Task: estimate the r²SCAN result for Sn segregated at the Σ9 (221)[1-10] symmetric tilt grain boundary in fcc Au (most open Au substitutional site, solute coverage 1/0.77 nm⁻²) (remark: this method missed its lab check).
Answer: segregation energy from a substitutional site in bulk Au (negative if bound) -0.35 eV